First-principles data

## MgRh4Ga3 (R-3m), at 8 GPa
optPBE-vdW results
density of electronic states g(E) within roughly 0.2 eV on either side of the Fermi level: 0.178 states/eV per atom

## Ni3Zn3Ga2 (No. 47)
GGA-PBEsol results
density of electronic states g(E) within roughly 0.2 eV on either side of the Fermi level: 0.444 states/eV per atom
shear modulus (VRH average): 43.94 GPa
polycrystalline Young's modulus (Hill): 120.0 GPa
Poisson's ratio (Voigt–Reuss–Hill average): 0.365
longitudinal sound velocity vl (polycrystalline): 4.889 km/s
polycrystalline shear wave velocity: 2.252 km/s

## YSiGe (No. 194)
HSE results
remark: doubtful
density of electronic states g(E) within roughly 0.2 eV on either side of the Fermi level: 0.481 states/eV per atom

## TiNbNiSi3 (No. 38)
r²SCAN results
density of electronic states g(E) within roughly 0.2 eV on either side of the Fermi level: 0.576 states/eV per atom

## MnFeGe (No. 59), at 4 GPa
DFT-LDA results
density of electronic states g(E) within roughly 0.2 eV on either side of the Fermi level: 0.702 states/eV per atom
electron spin polarization in an energy window around EF: -33.63 %
maximum atom-resolved spin moment: 2.626 Bohr magnetons

## SbGaSe2Te (No. 160), at 8 GPa
r²SCAN results
remark: doubtful: the average over energy may be far from the value at the Fermi level itself, and can even change the other way
density of electronic states g(E) within roughly 0.2 eV on either side of the Fermi level: 0.241 states/eV per atom

## V3HfCN3 (No. 123), on the lattice of Ti3HfCN3
GGA-PBEsol results
density of electronic states g(E) within roughly 0.2 eV on either side of the Fermi level: 0.837 states/eV per atom
electron spin polarization in an energy window around EF: 2.70 %
maximum atom-resolved spin moment: 0.925 Bohr magnetons

## VGe2 (No. 139)
GGA-PBEsol results
density of electronic states g(E) within roughly 0.2 eV on either side of the Fermi level: 0.426 states/eV per atom
Fermi velocity averaged over the Fermi surface: 4.849 10⁵ m/s
shear modulus (VRH average): 114.1 GPa
polycrystalline Young's modulus (Hill): 272.1 GPa
elastic stiffness coefficient c11: 233.0 GPa
elastic stiffness coefficient c12: 127.0 GPa

## Zr2PtIr3Si4 (P-4m2)
GGA-PBEsol results
density of electronic states g(E) within roughly 0.2 eV on either side of the Fermi level: 0.357 states/eV per atom
shear modulus (VRH average): 62.71 GPa
polycrystalline Young's modulus (Hill): 171.8 GPa
elastic stiffness coefficient c11: 277.4 GPa
elastic stiffness coefficient c12: 171.8 GPa
elastic stiffness coefficient c13: 201.8 GPa

## BaAgPbGa2 (No. 44)
vdW-DF results
density of electronic states g(E) within roughly 0.2 eV on either side of the Fermi level: 0.428 states/eV per atom

## NbCoCu4 (No. 216), -1.5% biaxial strain in the (001) plane
BEEF-vdW results
remark: doubtful: the average over energy may be far from the value at the Fermi level itself, and can even change the other way
density of electronic states g(E) within roughly 0.2 eV on either side of the Fermi level: 0.393 states/eV per atom

## InSbSe2 (No. 15)
HSE results
density of electronic states g(E) within roughly 0.2 eV on either side of the Fermi level: 0.171 states/eV per atom

## WV3P4 (No. 6)
optB88-vdW results
density of electronic states g(E) within roughly 0.2 eV on either side of the Fermi level: 0.480 states/eV per atom

## Cu3Pt2Ni (No. 156)
optB86b-vdW results
density of electronic states g(E) within roughly 0.2 eV on either side of the Fermi level: 0.910 states/eV per atom
electron spin polarization in an energy window around EF: -36.49 %
maximum atom-resolved spin moment: 0.347 Bohr magnetons

## Ta9Ir (No. 12), -2% uniaxial strain along [010]
N12 results
density of electronic states g(E) within roughly 0.2 eV on either side of the Fermi level: 0.926 states/eV per atom

## Zr6C (No. 162)
DFT-LDA results
density of electronic states g(E) within roughly 0.2 eV on either side of the Fermi level: 0.988 states/eV per atom